Simulation summary

crystal & system & functional & Si-Cl distance at the transition state (a bond that the reaction forms) [Å] & Mo-H distance at the transition state (a bond that the reaction forms) [Å] & Si-H distance at the transition state (a bond that the reaction breaks) [Å] & Mo-Cl distance at the transition state (a bond that the reaction breaks) [Å] & lower bound on the transition state's imaginary frequency [cm-1] \\
\hline
Si(100)-(2×1), with one H on each dimer atom & reaction Si-H* + MoCl5 → Si-Cl* + MoHCl4 (ligand's swap with surface hydrogen), 1.18 nm² cell & r2SCAN+rVV10 & 2.42 & 1.82 & 1.70 & 2.50 & 57 \\